DFT results

| Crystal | Space group | System | Theory | Result |
|---|---|---|---|---|
| K2RbBiF6 | R3 | +2% biaxial strain in the (11-20) plane | MACE-MPA-0 (machine-learned potential) | mean atomic volume 23.1 A^3/atom |
| LuTiSbO6 | P312, no. 149 | same cell size and shape as LuHfSbO6 | r2SCAN+D3(BJ) | lowest zone-center optical phonon frequency (negative if imaginary) 86.67 cm⁻¹; relative permittivity εr (electronic contribution, averaged over directions) 4.513; directionally averaged long-wavelength refractive index 2.124; Δn (ne − no) -0.277 |